[r²SCAN+rVV10] cubic perovskite RbPaO3: bulk modulus = 147 GPa
[r2SCAN] Dy2Co2Sn [Immm, No. 71]: bulk modulus = 86 GPa
[r2SCAN] Th3P4-type trizirconium tetranitride: bulk modulus = 195 GPa; vs lab value: bulk modulus = 224 GPa (cubic)
[r2SCAN] FePd12Pt3 [Im-3m, No. 229]: bulk modulus = 199 GPa
[PBEsol] Bi2Zr5O13 [P2_1/c, No. 14]: bulk modulus = 107 GPa
[r²SCAN+rVV10] B2AsP [P3m1, No. 156]: bulk modulus = 157 GPa
[r²SCAN+rVV10] LiW3Si6 [P4/nmm, No. 129]: bulk modulus = 145 GPa
[r²SCAN+rVV10] Cs6Ga13Ge13As8 [F-43m, No. 216]: bulk modulus = 55 GPa
[r2SCAN] Ca3Ir2 [R-3, No. 148]: bulk modulus = 43 GPa
[r2SCAN] Sc4As3 [I-43d, No. 220]: bulk modulus = 91 GPa
[r2SCAN] BaSnS2 [P21/c]: bulk modulus = 30 GPa
[r2SCAN] Na6Mg2Al2HfSnO12 [C2, No. 5]: bulk modulus = 122 GPa
[r2SCAN] Sr3VO5 [P4212]: bulk modulus = 56 GPa
[r2SCAN] MgAl2HfN4 [R-3m, No. 166]: bulk modulus = 194 GPa
[r2SCAN] SrCaFeAlO5 [P2_12_12_1, No. 19]: bulk modulus = 126 GPa
[r2SCAN] Ba3Sc2Te2O12 [P-4m2]: bulk modulus = 147 GPa
[r2SCAN] NiCoTe4 [P2/m]: bulk modulus = 59 GPa
[r²SCAN+rVV10] ordered Mg0.125Cd0.875Te [F-43m, No. 216]: bulk modulus = 42 GPa
[r²SCAN+U] NiPtO3 [P2_1/c, No. 14]: bulk modulus = 218 GPa
[r²SCAN+rVV10] Sr3(AsO4)2 (tristrontium diarsenate) [R-3m, No. 166]: bulk modulus = 97 GPa
[r²SCAN+rVV10] Sr2BeSb2 [P4_2/mcm, No. 132]: bulk modulus = 41 GPa
[r²SCAN+rVV10] CsB3H [I4/mmm]: bulk modulus = 43 GPa
[r²SCAN+rVV10] CsSnTe2 [P-1, No. 2]: bulk modulus = 12 GPa
[r2SCAN] Pd3Se8 [R-3]: bulk modulus = 62 GPa